crystal & space group & case & functional & remark & result \\
\hline
tetragonal BaPdRhGe2 & I-4m2 & Pd-site Au (Au_Pd), 1 in every 5 substituted & r²SCAN+SOC & doubtful: it includes the strain energy of another functional's geometry & substitutional energy 0.94 eV \\
Ga3PAs2 & - & (010) film, about 10 Å thick ({10-10} on the underlying hexagonal axes), with Bi for the outermost As & TASK & - & work function Φ 3.08 eV \\